{"compound": "melt-quenched amorphous InGaZnO4 (quench rate 270 K/ps)", "system": "O atom (bonded to 2 In and 1 Zn; 3.08 Å from the defect) at an O vacancy holding one H (charge +1; as H on metal; the missing O was bonded to 2 In and 1 Ga; nearest metals Ga at 1.5 Å, In at 2.2 Å, In at 2.7 Å, Ga at 3.5 Å and Ga at 3.6 Å)", "method": "r²SCAN", "remark": "not checked against measurements; a learned potential made the glass; without the cell's charged background, about 0.2 eV higher per unit of positive charge; with the core hole its sign may differ", "initial-state contribution to the O 1s binding energy shift from the average over O atoms in the defect-free film [eV]": -0.40, "initial-state O 1s core-level binding energy shift relative to the same atom in the defect-free structure [eV]": -0.02}